Q: What does r2SCAN-D4//ωB97X-D3(BJ) give for the gas-phase dissociative ionization e⁻ + SiMe2Br2 → SiMeBr2 + CH3⁺ + 2 e⁻ (remark: not checked against measurements)?
A: The thermochemical threshold energy at 0 K is 13.71 eV.

Task: estimate the PBEsol ΔSCF on r2SCAN+rVV10 geometries result for an F atom (bonded to Mo; 2.1 Å above the adsorbate-free surface's top heavy atom) of intact adsorbed MoF6 on clean c-TaN(100) with a distorted structure (coverage 0.65 per nm²) (remark: its lab check passed, but had no case like this; the thin slab distorts; the surface is metastable, as it has a lower form; the slab is probably too thin, so it may be 0.4 eV off; at best metastable, as a reacted form is lower).
Answer: core-level F 1s binding energy (from the Fermi level, calibrated to one measured line) 683.51 eV

Q: What does ωB97M-V/C-PCM//B3LYP-D4 give for Si–C bond cleavage by aqueous OH⁻ in the low-k organosilicate cluster model Si(OSiH₃)(OH)₂-CH₃ (3 further explicit waters, etchant at 1 mol/L, associative path) (remark: this method missed its lab check; the change with temperature is unreliable; B3LYP-D4 and ωB97M-V disagree, so the saddle may be misplaced)?
A: The log10 of the Eyring rate per bond in s⁻¹ (80 °C, 1 mol/L of etchant) is -6.3.

Q: What does PBEsol ΔSCF on r2SCAN+rVV10 geometries give for a surface Al atom (bonded to 6 Ni and 2 Al, and to N of the adsorbate; 0.2 Å above the adsorbate-free surface's top heavy atom; one of 2 alike) beside reacted SiH(NMe2)3 (split into C6H18N3Si (on Al and Ni) and H (on Ni)) on bare NiAl(110) (coverage 1.08 per nm²) (remark: its lab check passed, but had no case like this; other products may be lower)?
A: The core-level Al 2p3/2 binding-energy shift (relative to the substrate's own line) is 0.42 eV.